r²SCAN gives monoclinic CaMg$_2$C$_3$O$_9$ [Cc, No. 9] a magnetic moment per atom of 0.00 μB per atom. r²SCAN gives tetragonal NbTiInO$_6$ [P4$_2$nm, No. 102] a magnetic moment per atom of 0.00 μB per atom. r2SCAN+rVV10 predicts that AgAuHg [P3m1] has a magnetic moment per atom of 0.00 μB per atom. r2SCAN+rVV10 gives Mg3Sb2 [P-3m1] a magnetic moment per atom of 0.00 μB per atom. r²SCAN predicts that Ba3N3Tl [P6_3/m] has a magnetic moment per atom of 0.00 μB per atom. r²SCAN predicts that monoclinic Li$_2$CoMnV$_2$B$_4$O$_{12}$ [P2, No. 3] has a magnetic moment per atom of 0.00 μB per atom. r²SCAN predicts that hexagonal ScOF [P$\bar{6}$m2, No. 187] has a magnetic moment per atom of 0.00 μB per atom. r²SCAN gives YThB5 [Pnma] a magnetic moment per atom of 0.00 μB per atom. r2SCAN+U gives tetragonal CrCaO$_4$ [I4$_1$/amd, No. 141] a magnetic moment per atom of 0.00 μB per atom. r2SCAN+rVV10 predicts that Li2MgB2 [R-3m] has a magnetic moment per atom of 0.00 μB per atom. r2SCAN+rVV10 gives monoclinic CaGeSe$_2$ [Pm, No. 6] a magnetic moment per atom of 0.00 μB per atom. r2SCAN+U gives brannerite-type ZnV2O6 [C2/m] a magnetic moment per atom of 0.00 μB per atom. r²SCAN predicts that tetragonal V$_2$GaO$_4$ [I4$_1$/amd, No. 141] has a magnetic moment per atom of 0.00 μB per atom. r²SCAN gives rhombohedral Sr$_2$Al$_2$TiGeO$_{12}$B$_2$ [R$\bar{3}$, No. 148] a magnetic moment per atom of 0.00 μB per atom. r2SCAN+rVV10 gives rhombohedral Se$_9$Te$_3$ [R3, No. 146] a magnetic moment per atom of 0.00 μB per atom. r2SCAN+rVV10 gives Sb3Se2 [C2/m] a magnetic moment per atom of 0.00 μB per atom.